DFT results

## orthorhombic ordered SnSe0.75S0.25 (space group Pmn21, No. 31)
r²SCAN+rVV10 results
electron density of states mass: 0.74 m_e
effective density of conduction states at 300 K: 1.6e+19 per cm³
distance to the next conduction band: 0.00 eV
hole mass: 0.27 m_e
hole density of states mass: 1.4 m_e
effective density of valence states at 300 K: 4e+19 per cm³